Calculated properties

| Compound | Space group | Case | Theory | Remark | Result |
|---|---|---|---|---|---|
| Ga3PAs2 | C222 | neutral As vacancy (site 1 of 3), 24-atom cell, from the pure elements | LDA | doubtful: it includes the strain energy of another functional's geometry | defect formation energy 3.24 eV |
| tetragonal Rh5Zn (101) | P4/mmm, #123 | t_film = 5.2 Å | EV93 | - | electron work function 4.10 eV |
| hexagonal Al6BaPt4 | P-6m2, #187 | neutral aluminum interstitial, pure-element reservoirs, 33-atom supercell | PET-MAD-S 1.6 (machine-learned potential) | - | defect formation energy 2.12 eV |
| orthorhombic Ga2PdY (010) | Cmcm, #63 | t_film = 5.0 Å | PBEsol | - | DOS within ~0.2 eV of EF 0.735 states/eV per atom |
| rhombohedral Cd3Hg2S2Te3 (11-20) | R3m, #160 | t_film = 4.4 Å | HISS | - | theoretical bandgap 2.70 eV |
| orthorhombic CaIrO3 | Cmcm, #63 | - | PBEsol | - | spin polarization near the Fermi level -5.55 % |
| orthorhombic FeO4P | C2221, #20 | manganese at the iron position, substituted fraction x = 1/4 | HSE06 | not the ground state | a 7.588 Å; b lattice parameter 6.843 Å; unit-cell parameter c 7.460 Å; mean distance between the dopant and its 4 nearest neighbours 1.854 Å; ΔV/V (per-atom volumes) -4.570 % |
| hexagonal HfN4Nb2Zr | P-6m2, #187 | neutral hafnium antisite on the zirconium site, pure-element reservoirs, 32-atom supercell | r²SCAN+D3(BJ)+SOC | doubtful: it includes the strain energy of another functional's geometry | defect formation energy 0.15 eV |
| orthorhombic AlCuPdPt | Fmmm, #69 | - | mBEEF | - | formation enthalpy -0.78 eV atom⁻¹ |
| perovskite SrIrO3 | Pnma | (001) surface, 11.0 Å film | r2SCAN | - | mean NN distance 2.019 Å; separation of the film's two opposite outermost atomic planes 11.00 Å; minimum interatomic distance 1.783 Å |
| rhombohedral Ag2Cu4Pt | R3m, #160 | - | HSE06 | - | theoretical bandgap 0.00 eV |
| tetragonal BiIn (100) | P4/nmm, #129 | t_film = 4.9 Å | PBEsol | - | surface energy γ 0.40 J/m^2 |
| Rh2ZnGe | P4/mmm | - | r2SCAN | - | a 3.005 Å; unit-cell parameter c 6.013 Å |
| cubic AuBiSn | F-43m, #216 | - | PBEsol | - | DOS within ~0.4 eV of EF 0.388 states/eV per atom |
| monoclinic Au3Si2Sr | C2/m, #12 | - | HSE06 | - | DOS within ~0.4 eV of EF 0.315 states/eV per atom |
| monoclinic As3Be2Ge2P | C2, #5 | tin at the germanium position, substituted fraction x = 1/8 | r²SCAN+rVV10 | - | theoretical largest spacing between adjacent energy levels near the Fermi level 0.885 eV; theoretical highest occupied to lowest unoccupied eigenvalue gap 0.885 eV |
| tetragonal HgS3Sn2 (100) | I4/mmm, #139 | t_film = 8.1 Å | r²SCAN+SOC | - | E_vac − E_CBM 3.54 eV |
| orthorhombic Ga2N5Sc3 (010) | Immm, #71 | t_film = 8.9 Å | HISS | - | E_vac − E_CBM 2.29 eV |
| MnSbTe | - | neutral tellurium antisite on the antimony site in a sheet, cell size N_atoms = 36 | HSE06 | - | DOS within ~0.4 eV of EF 0.374 states/eV per atom; spin polarization near the Fermi level 32.12 %; net magnetic moment of the simulation cell (spin only) 37.68 μ_B; largest on-site spin moment 3.696 μ_B |
| rhombohedral Cd2MgS4Zn | R3m, #160 | - | SevenNet-l3i5+D3(BJ) (machine-learned potential) | - | elastic stiffness c44 13.25 GPa; Poisson's ratio νH in the Hill approximation 0.381; polycrystalline longitudinal sound velocity 4.580 km s⁻¹; speed of sound (shear waves, polycrystal) 2.007 km s⁻¹; Debye temperature (elastic) 237.4 K |
| rhombohedral CoGe2PdSi2 (11-20) | R3m, #160 | t_film = 7.9 Å | r²SCAN+rVV10 | - | DOS within ~0.2 eV of EF 0.432 states/eV per atom |
| orthorhombic ClI2Li3 | Imm2, #44 | neutral argon interstitial, cell size N_atoms = 30 | GW (G0W0@r²SCAN) | - | theoretical largest spacing between adjacent energy levels near the Fermi level 6.565 eV; theoretical highest occupied to lowest unoccupied eigenvalue gap 6.565 eV |
| cubic LuPo | Fm-3m, #225 | lanthanum at the lutetium position, substituted fraction x = 1/16 | r²SCAN+D3(BJ) | - | substitution energy -1.27 eV |
| tetragonal AuCs2H5 | I4mm, #107 | - | TASK | - | electron band mass 0.96 m0 |